Computed values

Q: What does ωB97M-V//ωB97X-D3(BJ) give for gaseous SeMe(OSiMe3) (name: methyl(trimethylsiloxo)selenium)?
A: The Se 4p share of the orbital emptied by vertical ionization is 83 %, the O 2p share of the orbital emptied by vertical ionization is 11 % and the root-mean-square radius of the orbital emptied by vertical ionization is 1.6 Å.

Task: estimate the ωB97M-V//ωB97X-D3(BJ) result for gaseous SeH(hmds) (name: (bis(trimethylsilyl)amido)hydridoselenium).
Answer: Se 4p share of the orbital emptied by vertical ionization 88 %, N 2p share of the orbital emptied by vertical ionization 5 % and root-mean-square radius of the orbital emptied by vertical ionization 1.6 Å